crystal & symmetry & theory & remark & mixing enthalpy with respect to Pmm2 InGa₃NAs₃ and Pmm2 InAl₃NAs₃ [meV atom⁻¹] \\
\hline
In₂Al₅GaN₂As₆ & Cm & PBE+D2 & doubtful: it includes the strain energy of another functional's geometry & 9.699 \\